Simulation summary

DFT-HSE06 predicts that a (001) slab of tetragonal SrCu<sub>2</sub>(BO<sub>3</sub>)<sub>2</sub> (SCBO) (I-42m) (terminated by a half-occupied layer of Sr, with CuO beneath, from the bulk band edges) has an electron affinity of 0.46 eV.
DFT-HSE06 gives the (0001) surface of HgP2 (R3m) (ending in Hg over P, from the bulk band edges) an electron affinity of 4.07 eV.
DFT-HSE06 gives the monoclinic Ag<sub>2</sub>Ga<sub>2</sub>Se<sub>3</sub>S (110) surface (C2) (S-terminated, with Ga beneath, from the bulk band edges) an electron affinity of 4.65 eV.
DFT-HSE06 predicts that the (101) surface of Ba2CaSi4B2O14 (I-42m) (ending in SiO over O, from the bulk band edges) has an electron affinity of 0.35 eV.
DFT-r2SCAN gives the cubic V<sub>4</sub>SiSe<sub>4</sub>S<sub>4</sub> (210) surface (F-43m) (terminated by Se (out of VSe), with S (out of SeS<sub>2</sub>), V, SeS (out of SeS<sub>2</sub>), V (out of VSe) and Si beneath, from the bulk band edges) an electron affinity of 5.05 eV.
DFT-HSE06 predicts that the perovskite SrBiO<sub>3</sub> (001) surface (O-terminated, with 2 Sr beneath, from the bulk band edges) has an electron affinity of 2.36 eV.
DFT-r2SCAN gives the monoclinic ZnGeAsP (010) surface (Cc) (ZnGeAsP-terminated, with ZnGeAsP beneath, from the bulk band edges) an electron affinity of 4.05 eV.
DFT-r2SCAN predicts that the cubic Sr<sub>6</sub>ZrO<sub>8</sub> (210) surface (Fm-3m) (O-terminated, with 2 Sr (out of Sr<sub>2</sub>ZrO<sub>2</sub>) and O beneath, from the bulk band edges) has an electron affinity of -0.17 eV.
DFT-r2SCAN predicts that a (11-1) slab of monoclinic LaMoO<sub>4</sub>F (lanthanum fluoride molybdate) (C2/m) (O-terminated, with MoO and O beneath, from the bulk band edges) has an electron affinity of 5.02 eV.
DFT-r2SCAN predicts that the orthorhombic ZnAlCrS<sub>4</sub> (110) surface (Imma) (terminated by a half-occupied layer of Zn, with 2 S beneath, from the bulk band edges) has an electron affinity of 4.53 eV.
DFT-HSE06 predicts that the tetragonal Li<sub>5</sub>La<sub>5</sub>Si<sub>4</sub>N<sub>12</sub> (100) surface (P-4b2) (Si-terminated, with LiN beneath, from the bulk band edges) has an electron affinity of 1.28 eV.
DFT-r2SCAN predicts that the orthorhombic BeGeAsP (110) surface (I2<sub>1</sub>2<sub>1</sub>2<sub>1</sub>) (P-terminated, with BeGe beneath, from the bulk band edges) has an electron affinity of 4.36 eV.
DFT-HSE06 predicts that a (110) slab of minium (red lead) (Pb-terminated, with O beneath, from the bulk band edges) has an electron affinity of 3.24 eV.
r2SCAN+rVV10 gives the orthorhombic Ag<sub>3</sub>NbSe<sub>2</sub>S<sub>2</sub> (010) surface (Cmm2) (terminated by a half-occupied layer of Ag, with S beneath, from the bulk band edges) an electron affinity of 3.25 eV.
DFT-HSE06 predicts that a (001) slab of monoclinic Ca<sub>2</sub>O(SO<sub>4</sub>) (C2/m) (O-terminated, with OS beneath, from the bulk band edges) has an electron affinity of 2.09 eV.
DFT-HSE06 gives the (110) surface of CuAlSeS (I212121) (ending in CuAlSe2 over CuAlS2, from the bulk band edges) an electron affinity of 3.57 eV.
DFT-HSE06 predicts that the orthorhombic perovskite thulium orthoferrite (121) surface (O-terminated, with 2 O, O and O beneath, from the bulk band edges) (remark: 4f levels left out) has an electron affinity of 3.64 eV.
DFT-r2SCAN predicts that a (010) slab of monoclinic AgMoO<sub>2</sub>(PO<sub>4</sub>) (P2<sub>1</sub>/c) (Ag-terminated, with O and AgO beneath, from the bulk band edges) has an electron affinity of 4.97 eV.
DFT-r2SCAN predicts that the monoclinic TeOF<sub>2</sub> (10-1) surface (P2<sub>1</sub>) (F-terminated, with F, 2 Te and O beneath, from the bulk band edges) has an electron affinity of 3.16 eV.
DFT-r2SCAN predicts that the (0001) surface of LiTbSe2 (R-3m) (ending in half a plane of Li over Se, from the bulk band edges) (remark: 4f levels left out) has an electron affinity of 2.73 eV.
DFT-r2SCAN predicts that the α-barium dichromate (010) surface (terminated by 2 O, with 4 O, 2 O and 2 Cr beneath, from the bulk band edges) has an electron affinity of 5.94 eV.
DFT-r2SCAN gives a (010) slab of orthorhombic Rb<sub>2</sub>BeF<sub>4</sub> (rubidium tetrafluoroberyllate) (Pnma) (F-terminated, with Rb<sub>2</sub>BeF<sub>2</sub> beneath, from the bulk band edges) an electron affinity of 0.22 eV.
DFT-r2SCAN gives the rhombohedral NiRhF<sub>6</sub> (0001) surface (R-3) (terminated by 3 F, with Rh beneath, from the bulk band edges) an electron affinity of 8.84 eV.
r2SCAN+rVV10 predicts that the orthorhombic MgCdTe<sub>2</sub> (001) surface (Amm2) (terminated by a half-occupied layer of Mg, with 2 Te beneath, from the bulk band edges) has an electron affinity of 2.89 eV.